Relaxed structures from a DFT study of these cases:
- a 2-atom Mn cluster on bare wurtzite ZnO(10-10)
- a single Mn adatom on bare wurtzite ZnO(10-10)
- a 3-atom Mn cluster on bare wurtzite ZnO(10-10)
- a 4-atom Mn cluster on bare wurtzite ZnO(10-10)
- a 5-atom Mn cluster on bare wurtzite ZnO(10-10)
- a 6-atom Mn cluster on bare wurtzite ZnO(10-10)

They can include metastable forms and reference structures, such as a clean host or a free molecule. Learned potentials proposed many of the starting structures, and made any amorphous part.

A slab (MnO64Zn64, net moment 5 μB), relaxed in r2SCAN+rVV10 with the first 64 atoms held:
129
Lattice="12.9027 0 0 0 10.3924 0 0 0 27.8" pbc="T T F"
O 1.607 1.972 2
O 4.833 1.972 2
O 8.059 1.972 2
O 11.284 1.972 2
O 1.607 7.168 2
O 4.833 7.168 2
O 8.059 7.168 2
O 11.284 7.168 2
Zn 1.607 0.163 2.344
Zn 4.833 0.163 2.344
Zn 8.059 0.163 2.344
Zn 11.284 0.163 2.344
Zn 1.607 5.359 2.344
Zn 4.833 5.359 2.344
Zn 8.059 5.359 2.344
Zn 11.284 5.359 2.344
Zn 3.22 2.578 2.815
Zn 6.446 2.578 2.815
Zn 9.671 2.578 2.815
Zn 12.897 2.578 2.815
Zn 3.22 7.774 2.815
Zn 6.446 7.774 2.815
Zn 9.671 7.774 2.815
Zn 12.897 7.774 2.815
O 3.22 4.541 2.964
O 6.446 4.541 2.964
O 9.671 4.541 2.964
O 12.897 4.541 2.964
O 3.22 9.737 2.964
O 6.446 9.737 2.964
O 9.671 9.737 2.964
O 12.897 9.737 2.964
O 3.22 1.941 4.765
O 6.446 1.941 4.765
O 9.671 1.941 4.765
O 12.897 1.941 4.765
O 3.22 7.137 4.765
O 6.446 7.137 4.765
O 9.671 7.137 4.765
O 12.897 7.137 4.765
Zn 3.22 5.179 4.878
Zn 6.446 5.179 4.878
Zn 9.671 5.179 4.878
Zn 12.897 5.179 4.878
Zn 3.22 10.376 4.878
Zn 6.446 10.376 4.878
Zn 9.671 10.376 4.878
Zn 12.897 10.376 4.878
Zn 1.607 2.556 5.675
Zn 4.833 2.556 5.675
Zn 8.059 2.556 5.675
Zn 11.284 2.556 5.675
Zn 1.607 7.752 5.675
Zn 4.833 7.752 5.675
Zn 8.059 7.752 5.675
Zn 11.284 7.752 5.675
O 1.607 4.53 5.758
O 4.833 4.53 5.758
O 8.059 4.53 5.758
O 11.284 4.53 5.758
O 1.607 9.726 5.758
O 4.833 9.726 5.758
O 8.059 9.726 5.758
O 11.284 9.726 5.758
O 1.631 1.931 7.543
O 11.26 1.931 7.542
O 4.818 1.948 7.582
O 8.074 1.948 7.582
Zn 1.649 5.168 7.607
Zn 11.242 5.168 7.607
O 1.619 7.135 7.561
O 4.83 7.117 7.564
O 8.063 7.117 7.564
O 11.273 7.135 7.561
Zn 1.62 10.355 7.637
Zn 4.831 10.361 7.641
Zn 8.061 10.361 7.641
Zn 11.272 10.355 7.637
Zn 4.825 5.139 7.659
Zn 8.066 5.139 7.659
Zn 12.897 2.548 8.4
O 12.897 4.521 8.428
Zn 6.446 7.771 8.441
Zn 12.897 7.805 8.401
Zn 3.196 2.576 8.498
Zn 6.446 2.576 8.454
Zn 9.696 2.577 8.497
Zn 3.228 7.777 8.458
Zn 9.665 7.776 8.459
O 6.446 9.733 8.546
O 12.897 9.744 8.526
O 3.202 4.543 8.605
O 6.446 4.538 8.573
O 9.689 4.544 8.605
O 3.225 9.737 8.566
O 9.668 9.737 8.566
O 12.897 1.932 10.247
Zn 12.897 5.206 10.215
O 12.897 7.148 10.316
O 6.446 1.944 10.38
O 3.164 1.983 10.427
O 9.729 1.982 10.426
O 3.203 7.106 10.376
O 6.447 7.128 10.361
O 9.688 7.104 10.377
Zn 3.214 0.001 10.506
Zn 9.68 0.001 10.506
Zn 3.171 5.14 10.55
Zn 6.446 5.162 10.525
Zn 6.446 10.363 10.492
Zn 12.898 10.377 10.465
Zn 9.72 5.14 10.551
Zn 4.823 2.747 11
Zn 8.069 2.745 11
Zn 4.823 7.945 10.965
Zn 8.069 7.946 10.966
Zn 1.603 7.968 10.97
Zn 11.288 7.966 10.972
Zn 1.523 2.608 11.235
Zn 11.369 2.61 11.234
O 4.809 4.566 11.334
O 8.082 4.564 11.334
O 1.598 9.773 11.314
O 4.827 9.758 11.298
O 8.066 9.759 11.298
O 11.295 9.771 11.314
O 1.467 4.583 11.402
O 11.424 4.583 11.403
Mn 12.898 4.277 12.78

A slab (MnO64Zn64, net moment 5 μB), relaxed in r2SCAN+rVV10 with the first 64 atoms held:
129
Lattice="12.9027 0 0 0 10.3924 0 0 0 27.8" pbc="T T F"
O 1.607 1.972 2
O 4.833 1.972 2
O 8.059 1.972 2
O 11.284 1.972 2
O 1.607 7.168 2
O 4.833 7.168 2
O 8.059 7.168 2
O 11.284 7.168 2
Zn 1.607 0.163 2.344
Zn 4.833 0.163 2.344
Zn 8.059 0.163 2.344
Zn 11.284 0.163 2.344
Zn 1.607 5.359 2.344
Zn 4.833 5.359 2.344
Zn 8.059 5.359 2.344
Zn 11.284 5.359 2.344
Zn 3.22 2.578 2.815
Zn 6.446 2.578 2.815
Zn 9.671 2.578 2.815
Zn 12.897 2.578 2.815
Zn 3.22 7.774 2.815
Zn 6.446 7.774 2.815
Zn 9.671 7.774 2.815
Zn 12.897 7.774 2.815
O 3.22 4.541 2.964
O 6.446 4.541 2.964
O 9.671 4.541 2.964
O 12.897 4.541 2.964
O 3.22 9.737 2.964
O 6.446 9.737 2.964
O 9.671 9.737 2.964
O 12.897 9.737 2.964
O 3.22 1.941 4.765
O 6.446 1.941 4.765
O 9.671 1.941 4.765
O 12.897 1.941 4.765
O 3.22 7.137 4.765
O 6.446 7.137 4.765
O 9.671 7.137 4.765
O 12.897 7.137 4.765
Zn 3.22 5.179 4.878
Zn 6.446 5.179 4.878
Zn 9.671 5.179 4.878
Zn 12.897 5.179 4.878
Zn 3.22 10.376 4.878
Zn 6.446 10.376 4.878
Zn 9.671 10.376 4.878
Zn 12.897 10.376 4.878
Zn 1.607 2.556 5.675
Zn 4.833 2.556 5.675
Zn 8.059 2.556 5.675
Zn 11.284 2.556 5.675
Zn 1.607 7.752 5.675
Zn 4.833 7.752 5.675
Zn 8.059 7.752 5.675
Zn 11.284 7.752 5.675
O 1.607 4.53 5.758
O 4.833 4.53 5.758
O 8.059 4.53 5.758
O 11.284 4.53 5.758
O 1.607 9.726 5.758
O 4.833 9.726 5.758
O 8.059 9.726 5.758
O 11.284 9.726 5.758
O 1.611 1.941 7.571
O 4.796 1.924 7.55
O 8.096 1.923 7.55
O 11.283 1.94 7.57
Zn 4.786 5.186 7.593
Zn 8.108 5.184 7.593
O 1.631 7.136 7.588
O 4.825 7.143 7.556
O 8.066 7.141 7.555
O 11.258 7.136 7.588
Zn 1.606 10.347 7.644
Zn 4.801 10.341 7.633
Zn 8.09 10.34 7.633
Zn 11.285 10.345 7.644
Zn 1.619 5.162 7.66
Zn 11.273 5.163 7.659
O 6.446 4.436 8.346
Zn 6.446 2.466 8.395
Zn 12.898 2.592 8.442
Zn 6.447 7.854 8.411
Zn 3.215 2.587 8.463
Zn 9.678 2.584 8.462
Zn 3.249 7.776 8.525
Zn 9.639 7.776 8.531
Zn 12.895 7.766 8.456
O 6.445 9.8 8.523
O 3.247 4.554 8.621
O 9.647 4.551 8.621
O 12.897 4.554 8.575
O 3.209 9.74 8.568
O 9.682 9.739 8.567
O 12.897 9.731 8.551
Zn 6.448 5.187 10.064
O 6.443 7.104 10.22
O 6.445 1.958 10.349
O 3.252 1.962 10.395
O 9.645 1.955 10.393
O 12.899 1.95 10.361
O 12.896 7.149 10.393
Zn 12.898 5.183 10.532
O 3.291 7.164 10.45
O 9.595 7.163 10.454
Zn 3.253 10.347 10.518
Zn 6.447 10.336 10.488
Zn 9.637 10.337 10.519
Zn 12.896 10.364 10.492
Zn 3.264 5.219 10.558
Zn 9.633 5.219 10.556
Zn 1.609 2.756 10.976
Zn 4.851 2.779 10.989
Zn 8.046 2.767 10.985
Zn 11.284 2.754 10.976
Zn 1.633 7.962 10.992
Zn 11.253 7.957 10.994
O 1.644 4.571 11.326
O 11.251 4.569 11.326
Zn 7.926 7.847 11.329
Zn 4.957 7.864 11.287
O 4.852 9.73 11.315
O 8.037 9.718 11.31
O 1.612 9.782 11.308
O 11.281 9.778 11.309
O 5.016 4.632 11.399
O 7.885 4.621 11.392
Mn 6.468 5.545 12.596

A slab (MnO64Zn64, net moment 5 μB), relaxed in r2SCAN+rVV10 with the first 64 atoms held:
129
Lattice="12.9027 0 0 0 10.3924 0 0 0 27.8" pbc="T T F"
O 1.607 1.972 2
O 4.833 1.972 2
O 8.059 1.972 2
O 11.284 1.972 2
O 1.607 7.168 2
O 4.833 7.168 2
O 8.059 7.168 2
O 11.284 7.168 2
Zn 1.607 0.163 2.344
Zn 4.833 0.163 2.344
Zn 8.059 0.163 2.344
Zn 11.284 0.163 2.344
Zn 1.607 5.359 2.344
Zn 4.833 5.359 2.344
Zn 8.059 5.359 2.344
Zn 11.284 5.359 2.344
Zn 3.22 2.578 2.815
Zn 6.446 2.578 2.815
Zn 9.671 2.578 2.815
Zn 12.897 2.578 2.815
Zn 3.22 7.774 2.815
Zn 6.446 7.774 2.815
Zn 9.671 7.774 2.815
Zn 12.897 7.774 2.815
O 3.22 4.541 2.964
O 6.446 4.541 2.964
O 9.671 4.541 2.964
O 12.897 4.541 2.964
O 3.22 9.737 2.964
O 6.446 9.737 2.964
O 9.671 9.737 2.964
O 12.897 9.737 2.964
O 3.22 1.941 4.765
O 6.446 1.941 4.765
O 9.671 1.941 4.765
O 12.897 1.941 4.765
O 3.22 7.137 4.765
O 6.446 7.137 4.765
O 9.671 7.137 4.765
O 12.897 7.137 4.765
Zn 3.22 5.179 4.878
Zn 6.446 5.179 4.878
Zn 9.671 5.179 4.878
Zn 12.897 5.179 4.878
Zn 3.22 10.376 4.878
Zn 6.446 10.376 4.878
Zn 9.671 10.376 4.878
Zn 12.897 10.376 4.878
Zn 1.607 2.556 5.675
Zn 4.833 2.556 5.675
Zn 8.059 2.556 5.675
Zn 11.284 2.556 5.675
Zn 1.607 7.752 5.675
Zn 4.833 7.752 5.675
Zn 8.059 7.752 5.675
Zn 11.284 7.752 5.675
O 1.607 4.53 5.758
O 4.833 4.53 5.758
O 8.059 4.53 5.758
O 11.284 4.53 5.758
O 1.607 9.726 5.758
O 4.833 9.726 5.758
O 8.059 9.726 5.758
O 11.284 9.726 5.758
O 1.583 7.128 7.542
O 4.858 7.127 7.542
O 1.595 1.94 7.561
O 4.845 1.94 7.561
O 8.055 1.923 7.564
O 11.288 1.923 7.565
Zn 1.595 5.16 7.637
Zn 4.847 5.16 7.637
Zn 8.056 5.167 7.642
Zn 11.287 5.166 7.641
O 8.041 7.146 7.584
O 11.3 7.145 7.583
Zn 1.562 10.365 7.607
Zn 4.879 10.365 7.607
Zn 8.052 10.336 7.659
Zn 11.291 10.336 7.659
Zn 3.22 2.61 8.4
Zn 9.672 2.577 8.441
Zn 3.221 7.748 8.397
O 3.22 9.721 8.425
Zn 6.454 2.583 8.459
Zn 12.889 2.582 8.46
O 3.22 4.548 8.526
O 9.671 4.539 8.546
Zn 0.02 7.774 8.5
Zn 6.418 7.773 8.505
Zn 9.671 7.774 8.453
O 6.45 4.543 8.569
O 12.894 4.542 8.568
O 0.011 9.741 8.607
O 6.43 9.741 8.606
O 9.672 9.735 8.574
Zn 3.22 0.019 10.207
O 3.223 7.133 10.243
O 3.219 1.959 10.318
O 0.013 1.914 10.378
O 6.43 1.914 10.376
O 9.672 1.938 10.362
O 9.671 7.147 10.381
O 0.052 7.185 10.429
O 6.385 7.185 10.434
Zn 0.001 5.204 10.51
Zn 3.222 5.188 10.465
Zn 6.439 5.204 10.512
Zn 9.672 5.173 10.495
Zn 9.672 10.364 10.528
Zn 0.046 10.341 10.554
Zn 6.397 10.34 10.551
Zn 1.61 2.781 10.971
Zn 4.83 2.776 10.97
Zn 8.049 2.754 10.967
Zn 11.295 2.753 10.967
Zn 8.047 7.947 11.001
Zn 11.294 7.949 11
Zn 1.698 7.801 11.239
O 1.618 4.585 11.317
O 4.823 4.58 11.318
O 8.054 4.567 11.303
O 11.29 4.566 11.303
Zn 4.742 7.796 11.264
O 8.037 9.767 11.337
O 11.309 9.768 11.338
O 1.749 9.782 11.397
O 4.694 9.79 11.392
Mn 3.229 9.466 12.762

A slab (MnO64Zn64, net moment 5 μB), relaxed in PBEsol with the first 64 atoms held:
129
Lattice="12.9027 0 0 0 10.3924 0 0 0 27.8" pbc="T T F"
O 1.607 1.972 2
O 4.833 1.972 2
O 8.059 1.972 2
O 11.284 1.972 2
O 1.607 7.168 2
O 4.833 7.168 2
O 8.059 7.168 2
O 11.284 7.168 2
Zn 1.607 0.163 2.344
Zn 4.833 0.163 2.344
Zn 8.059 0.163 2.344
Zn 11.284 0.163 2.344
Zn 1.607 5.359 2.344
Zn 4.833 5.359 2.344
Zn 8.059 5.359 2.344
Zn 11.284 5.359 2.344
Zn 3.22 2.578 2.815
Zn 6.446 2.578 2.815
Zn 9.671 2.578 2.815
Zn 12.897 2.578 2.815
Zn 3.22 7.774 2.815
Zn 6.446 7.774 2.815
Zn 9.671 7.774 2.815
Zn 12.897 7.774 2.815
O 3.22 4.541 2.964
O 6.446 4.541 2.964
O 9.671 4.541 2.964
O 12.897 4.541 2.964
O 3.22 9.737 2.964
O 6.446 9.737 2.964
O 9.671 9.737 2.964
O 12.897 9.737 2.964
O 3.22 1.941 4.765
O 6.446 1.941 4.765
O 9.671 1.941 4.765
O 12.897 1.941 4.765
O 3.22 7.137 4.765
O 6.446 7.137 4.765
O 9.671 7.137 4.765
O 12.897 7.137 4.765
Zn 3.22 5.179 4.878
Zn 6.446 5.179 4.878
Zn 9.671 5.179 4.878
Zn 12.897 5.179 4.878
Zn 3.22 10.376 4.878
Zn 6.446 10.376 4.878
Zn 9.671 10.376 4.878
Zn 12.897 10.376 4.878
Zn 1.607 2.556 5.675
Zn 4.833 2.556 5.675
Zn 8.059 2.556 5.675
Zn 11.284 2.556 5.675
Zn 1.607 7.752 5.675
Zn 4.833 7.752 5.675
Zn 8.059 7.752 5.675
Zn 11.284 7.752 5.675
O 1.607 4.53 5.758
O 4.833 4.53 5.758
O 8.059 4.53 5.758
O 11.284 4.53 5.758
O 1.607 9.726 5.758
O 4.833 9.726 5.758
O 8.059 9.726 5.758
O 11.284 9.726 5.758
O 1.597 1.942 7.57
O 4.843 1.942 7.57
O 8.055 1.924 7.572
O 11.288 1.924 7.572
Zn 1.591 5.161 7.637
Zn 4.849 5.161 7.637
Zn 8.059 5.163 7.644
Zn 11.284 5.163 7.644
O 1.582 7.132 7.552
O 4.858 7.132 7.552
O 8.046 7.144 7.586
O 11.296 7.144 7.586
Zn 1.563 10.366 7.608
Zn 4.877 10.366 7.608
Zn 8.055 10.338 7.659
Zn 11.288 10.338 7.659
Zn 3.22 2.621 8.408
Zn 3.22 7.742 8.405
Zn 6.453 2.588 8.466
Zn 9.671 2.578 8.451
Zn 12.889 2.588 8.467
O 3.22 4.561 8.541
Zn 0.01 7.777 8.498
Zn 6.43 7.777 8.498
Zn 9.671 7.779 8.46
O 3.22 9.72 8.454
O 6.45 4.549 8.583
O 9.671 4.541 8.565
O 12.893 4.548 8.583
O 0.011 9.746 8.623
O 6.429 9.746 8.623
O 9.671 9.741 8.595
Zn 3.22 0.052 10.213
O 3.22 1.978 10.344
O 3.22 7.138 10.274
O 0.011 1.925 10.398
O 6.43 1.925 10.398
O 9.671 1.939 10.382
O 9.671 7.147 10.394
O 0.038 7.186 10.438
O 6.402 7.186 10.438
Zn 3.22 5.183 10.481
Zn 6.443 5.203 10.525
Zn 9.671 5.175 10.513
Zn 12.899 5.204 10.525
Zn 0.013 10.36 10.554
Zn 6.428 10.36 10.553
Zn 9.672 10.368 10.552
Zn 1.604 2.809 10.978
Zn 4.837 2.808 10.978
Zn 8.054 2.779 10.968
Zn 11.29 2.778 10.968
Zn 8.057 7.968 11.001
Zn 11.285 7.969 11
Zn 1.675 7.833 11.198
Zn 4.765 7.833 11.2
O 8.054 4.583 11.342
O 11.289 4.583 11.342
O 1.616 4.609 11.356
O 4.824 4.607 11.356
O 1.73 9.805 11.442
O 4.711 9.807 11.442
O 8.039 9.778 11.385
O 11.305 9.778 11.386
Mn 3.221 9.518 12.666

A slab (MnO64Zn64, net moment 5 μB), relaxed in rev-vdW-DF2 with the first 64 atoms held:
129
Lattice="12.9027 0 0 0 10.3924 0 0 0 27.8" pbc="T T F"
O 1.607 1.972 2
O 4.833 1.972 2
O 8.059 1.972 2
O 11.284 1.972 2
O 1.607 7.168 2
O 4.833 7.168 2
O 8.059 7.168 2
O 11.284 7.168 2
Zn 1.607 0.163 2.344
Zn 4.833 0.163 2.344
Zn 8.059 0.163 2.344
Zn 11.284 0.163 2.344
Zn 1.607 5.359 2.344
Zn 4.833 5.359 2.344
Zn 8.059 5.359 2.344
Zn 11.284 5.359 2.344
Zn 3.22 2.578 2.815
Zn 6.446 2.578 2.815
Zn 9.671 2.578 2.815
Zn 12.897 2.578 2.815
Zn 3.22 7.774 2.815
Zn 6.446 7.774 2.815
Zn 9.671 7.774 2.815
Zn 12.897 7.774 2.815
O 3.22 4.541 2.964
O 6.446 4.541 2.964
O 9.671 4.541 2.964
O 12.897 4.541 2.964
O 3.22 9.737 2.964
O 6.446 9.737 2.964
O 9.671 9.737 2.964
O 12.897 9.737 2.964
O 3.22 1.941 4.765
O 6.446 1.941 4.765
O 9.671 1.941 4.765
O 12.897 1.941 4.765
O 3.22 7.137 4.765
O 6.446 7.137 4.765
O 9.671 7.137 4.765
O 12.897 7.137 4.765
Zn 3.22 5.179 4.878
Zn 6.446 5.179 4.878
Zn 9.671 5.179 4.878
Zn 12.897 5.179 4.878
Zn 3.22 10.376 4.878
Zn 6.446 10.376 4.878
Zn 9.671 10.376 4.878
Zn 12.897 10.376 4.878
Zn 1.607 2.556 5.675
Zn 4.833 2.556 5.675
Zn 8.059 2.556 5.675
Zn 11.284 2.556 5.675
Zn 1.607 7.752 5.675
Zn 4.833 7.752 5.675
Zn 8.059 7.752 5.675
Zn 11.284 7.752 5.675
O 1.607 4.53 5.758
O 4.833 4.53 5.758
O 8.059 4.53 5.758
O 11.284 4.53 5.758
O 1.607 9.726 5.758
O 4.833 9.726 5.758
O 8.059 9.726 5.758
O 11.284 9.726 5.758
O 1.596 1.941 7.589
O 4.844 1.941 7.589
O 8.055 1.925 7.593
O 11.288 1.925 7.593
O 1.584 7.131 7.573
O 4.857 7.131 7.573
O 8.044 7.146 7.609
O 11.297 7.146 7.608
Zn 1.563 10.354 7.633
Zn 4.878 10.354 7.633
Zn 1.591 5.149 7.662
Zn 4.849 5.149 7.662
Zn 8.058 5.155 7.669
Zn 11.284 5.154 7.669
Zn 8.055 10.328 7.687
Zn 11.288 10.328 7.687
Zn 3.22 2.6 8.47
Zn 6.453 2.571 8.528
Zn 9.671 2.563 8.511
Zn 12.89 2.571 8.528
Zn 3.221 7.725 8.472
Zn 9.671 7.763 8.521
O 3.22 9.716 8.505
O 6.45 4.546 8.64
O 9.671 4.54 8.622
O 12.892 4.545 8.639
O 3.22 4.556 8.596
Zn 0.014 7.762 8.559
Zn 6.425 7.761 8.562
O 0.012 9.744 8.68
O 6.429 9.744 8.68
O 9.672 9.739 8.652
Zn 3.22 0.008 10.295
O 3.219 1.955 10.413
O 3.221 7.141 10.358
O 0.014 1.915 10.472
O 6.427 1.915 10.471
O 9.671 1.932 10.455
O 9.671 7.14 10.469
O 0.042 7.178 10.513
O 6.396 7.178 10.515
Zn 3.221 5.172 10.55
Zn 6.442 5.184 10.602
Zn 9.671 5.156 10.59
Zn 12.899 5.184 10.6
Zn 0.022 10.337 10.638
Zn 6.42 10.337 10.637
Zn 9.672 10.35 10.629
Zn 8.051 2.745 11.118
Zn 11.292 2.744 11.118
Zn 1.612 2.774 11.126
Zn 4.828 2.771 11.126
Zn 8.053 7.934 11.152
Zn 11.287 7.935 11.151
Zn 1.676 7.791 11.353
Zn 4.763 7.79 11.365
O 1.619 4.595 11.464
O 4.821 4.592 11.464
O 8.053 4.571 11.456
O 11.289 4.57 11.456
O 8.037 9.766 11.497
O 11.307 9.767 11.498
O 1.739 9.786 11.554
O 4.703 9.791 11.552
Mn 3.224 9.523 12.837

A slab (Mn2O64Zn64, net moment 9.3 μB), relaxed in r2SCAN+rVV10 with the first 64 atoms held:
130
Lattice="12.9027 0 0 0 10.3924 0 0 0 27.8" pbc="T T F"
O 1.607 1.972 2
O 4.833 1.972 2
O 8.059 1.972 2
O 11.284 1.972 2
O 1.607 7.168 2
O 4.833 7.168 2
O 8.059 7.168 2
O 11.284 7.168 2
Zn 1.607 0.163 2.344
Zn 4.833 0.163 2.344
Zn 8.059 0.163 2.344
Zn 11.284 0.163 2.344
Zn 1.607 5.359 2.344
Zn 4.833 5.359 2.344
Zn 8.059 5.359 2.344
Zn 11.284 5.359 2.344
Zn 3.22 2.578 2.815
Zn 6.446 2.578 2.815
Zn 9.671 2.578 2.815
Zn 12.897 2.578 2.815
Zn 3.22 7.774 2.815
Zn 6.446 7.774 2.815
Zn 9.671 7.774 2.815
Zn 12.897 7.774 2.815
O 3.22 4.541 2.964
O 6.446 4.541 2.964
O 9.671 4.541 2.964
O 12.897 4.541 2.964
O 3.22 9.737 2.964
O 6.446 9.737 2.964
O 9.671 9.737 2.964
O 12.897 9.737 2.964
O 3.22 1.941 4.765
O 6.446 1.941 4.765
O 9.671 1.941 4.765
O 12.897 1.941 4.765
O 3.22 7.137 4.765
O 6.446 7.137 4.765
O 9.671 7.137 4.765
O 12.897 7.137 4.765
Zn 3.22 5.179 4.878
Zn 6.446 5.179 4.878
Zn 9.671 5.179 4.878
Zn 12.897 5.179 4.878
Zn 3.22 10.376 4.878
Zn 6.446 10.376 4.878
Zn 9.671 10.376 4.878
Zn 12.897 10.376 4.878
Zn 1.607 2.556 5.675
Zn 4.833 2.556 5.675
Zn 8.059 2.556 5.675
Zn 11.284 2.556 5.675
Zn 1.607 7.752 5.675
Zn 4.833 7.752 5.675
Zn 8.059 7.752 5.675
Zn 11.284 7.752 5.675
O 1.607 4.53 5.758
O 4.833 4.53 5.758
O 8.059 4.53 5.758
O 11.284 4.53 5.758
O 1.607 9.726 5.758
O 4.833 9.726 5.758
O 8.059 9.726 5.758
O 11.284 9.726 5.758
O 8.039 1.938 7.584
O 11.303 1.938 7.583
O 1.6 1.957 7.563
O 4.841 1.958 7.563
Zn 1.557 5.162 7.604
Zn 4.883 5.162 7.604
O 1.574 7.128 7.564
O 4.867 7.129 7.564
O 8.05 7.132 7.586
O 11.294 7.131 7.586
Zn 1.54 10.39 7.58
Zn 4.9 10.39 7.579
Zn 8.055 5.148 7.656
Zn 11.288 5.148 7.656
Zn 8.052 10.351 7.652
Zn 11.29 10.351 7.652
O 3.22 9.665 8.326
Zn 3.221 2.641 8.423
Zn 9.671 2.565 8.449
Zn 3.22 7.709 8.378
Zn 9.672 7.785 8.447
Zn 0.01 2.608 8.48
Zn 6.43 2.609 8.48
O 3.22 4.603 8.489
Zn 6.451 7.774 8.484
Zn 12.893 7.775 8.484
O 9.672 4.532 8.583
O 0.01 4.572 8.635
O 6.431 4.573 8.636
O 0.018 9.745 8.626
O 6.422 9.745 8.626
O 9.671 9.749 8.587
Zn 3.22 0.009 10.037
O 3.222 1.941 10.243
Zn 3.221 5.252 10.306
O 9.671 1.947 10.397
O 6.444 1.986 10.389
O 12.899 1.986 10.389
O 9.672 7.149 10.38
O 0.079 7.164 10.449
O 3.22 7.233 10.37
O 6.362 7.166 10.45
Zn 0.004 0.03 10.536
Zn 6.436 0.031 10.535
Zn 9.671 5.182 10.515
Zn 9.672 10.365 10.538
Zn 0.089 5.167 10.577
Zn 6.351 5.168 10.578
Zn 8.07 2.803 10.99
Zn 11.272 2.803 10.989
Zn 8.046 7.937 10.988
Zn 11.299 7.935 10.989
Zn 1.63 8.098 11.016
Zn 4.809 8.096 11.017
Zn 1.566 2.519 11.346
Zn 4.877 2.525 11.35
O 8.02 4.618 11.341
O 11.324 4.617 11.341
O 8.024 9.756 11.343
O 11.319 9.755 11.343
O 1.765 4.536 11.434
O 4.676 4.54 11.437
O 4.651 9.949 11.398
O 1.79 9.95 11.4
Mn 3.221 0.8 12.459
Mn 3.219 3.803 12.69

A slab (Mn2O64Zn64, net moment 10 μB), relaxed in r2SCAN+rVV10 with the first 64 atoms held:
130
Lattice="12.9027 0 0 0 10.3924 0 0 0 27.8" pbc="T T F"
O 1.607 1.972 2
O 4.833 1.972 2
O 8.059 1.972 2
O 11.284 1.972 2
O 1.607 7.168 2
O 4.833 7.168 2
O 8.059 7.168 2
O 11.284 7.168 2
Zn 1.607 0.163 2.344
Zn 4.833 0.163 2.344
Zn 8.059 0.163 2.344
Zn 11.284 0.163 2.344
Zn 1.607 5.359 2.344
Zn 4.833 5.359 2.344
Zn 8.059 5.359 2.344
Zn 11.284 5.359 2.344
Zn 3.22 2.578 2.815
Zn 6.446 2.578 2.815
Zn 9.671 2.578 2.815
Zn 12.897 2.578 2.815
Zn 3.22 7.774 2.815
Zn 6.446 7.774 2.815
Zn 9.671 7.774 2.815
Zn 12.897 7.774 2.815
O 3.22 4.541 2.964
O 6.446 4.541 2.964
O 9.671 4.541 2.964
O 12.897 4.541 2.964
O 3.22 9.737 2.964
O 6.446 9.737 2.964
O 9.671 9.737 2.964
O 12.897 9.737 2.964
O 3.22 1.941 4.765
O 6.446 1.941 4.765
O 9.671 1.941 4.765
O 12.897 1.941 4.765
O 3.22 7.137 4.765
O 6.446 7.137 4.765
O 9.671 7.137 4.765
O 12.897 7.137 4.765
Zn 3.22 5.179 4.878
Zn 6.446 5.179 4.878
Zn 9.671 5.179 4.878
Zn 12.897 5.179 4.878
Zn 3.22 10.376 4.878
Zn 6.446 10.376 4.878
Zn 9.671 10.376 4.878
Zn 12.897 10.376 4.878
Zn 1.607 2.556 5.675
Zn 4.833 2.556 5.675
Zn 8.059 2.556 5.675
Zn 11.284 2.556 5.675
Zn 1.607 7.752 5.675
Zn 4.833 7.752 5.675
Zn 8.059 7.752 5.675
Zn 11.284 7.752 5.675
O 1.607 4.53 5.758
O 4.833 4.53 5.758
O 8.059 4.53 5.758
O 11.284 4.53 5.758
O 1.607 9.726 5.758
O 4.833 9.726 5.758
O 8.059 9.726 5.758
O 11.284 9.726 5.758
O 11.284 7.126 7.548
O 1.619 1.931 7.557
O 4.833 1.933 7.561
O 8.047 1.931 7.557
O 11.284 1.933 7.557
Zn 1.606 5.168 7.635
Zn 8.06 5.167 7.636
Zn 11.284 5.167 7.623
O 1.587 7.135 7.567
O 4.833 7.129 7.57
O 8.079 7.135 7.568
Zn 1.617 10.342 7.639
Zn 4.833 10.345 7.642
Zn 8.049 10.342 7.639
Zn 11.283 10.346 7.636
Zn 4.832 5.156 7.651
Zn 0.002 2.549 8.431
Zn 3.224 2.586 8.44
Zn 6.442 2.586 8.44
Zn 9.664 2.551 8.431
O 9.683 4.516 8.549
O 12.886 4.515 8.547
Zn 3.207 7.766 8.452
Zn 6.46 7.765 8.453
Zn 9.706 7.792 8.487
Zn 12.862 7.793 8.485
O -0.001 9.754 8.536
O 9.666 9.753 8.536
O 3.21 4.546 8.572
O 6.454 4.546 8.571
O 3.224 9.728 8.555
O 6.441 9.728 8.554
O 0.005 1.917 10.354
O 3.222 1.942 10.356
O 6.443 1.94 10.355
O 9.66 1.915 10.354
Zn 0.033 5.217 10.402
Zn 9.633 5.218 10.408
O 3.207 7.135 10.377
O 6.458 7.135 10.377
O 9.704 7.153 10.358
O 12.866 7.152 10.355
Zn 3.204 5.175 10.526
Zn 6.46 5.174 10.525
Zn 9.691 10.302 10.494
Zn 12.876 10.303 10.493
Zn 3.218 10.36 10.496
Zn 6.448 10.36 10.496
Zn 11.283 2.662 10.946
Zn 1.61 2.746 10.969
Zn 8.055 2.745 10.97
Zn 4.833 2.76 10.97
Zn 8.094 7.949 10.994
Zn 1.571 7.95 10.992
Zn 4.833 7.952 10.971
O 1.565 4.556 11.346
O 4.832 4.568 11.328
O 8.098 4.556 11.343
O 11.284 9.703 11.302
O 1.611 9.768 11.323
O 4.832 9.763 11.318
O 8.054 9.767 11.323
O 11.285 4.511 11.356
Zn 11.285 7.822 11.521
Mn 11.312 5.622 12.956
Mn 11.744 4.4 15.524
